Calculated properties

Task: estimate the r²SCAN result for the (100) surface of Al<sub>2</sub>Ba<sub>3</sub>Ge<sub>2</sub> [Immm] (6.5 Å film).
Answer: theoretical band gap 0.00 eV

Task: estimate the PBEsol result for LaO<sub>2</sub> [C2/m].
Answer: theoretical widest gap near the Fermi level 3.372 eV and theoretical gap between filled and empty levels 3.372 eV

Task: estimate the PET-MAD-S 1.6+D3(BJ) (machine-learned potential) result for La<sub>5</sub>S<sub>8</sub>Y<sub>3</sub> [R-3m].
Answer: shear modulus (Hill average) 40.17 GPa, Young's modulus (Hill average) 103.5 GPa, elastic constant C11 132.7 GPa, elastic constant C12 44.83 GPa, elastic constant C13 66.72 GPa and elastic constant C33 114.2 GPa

Task: estimate the MS1 result for the (001) surface of NbNi2 [I4/mmm] (7.8 Å film).
Answer: density of states within about 0.2 eV of the Fermi level 0.956 states/eV per atom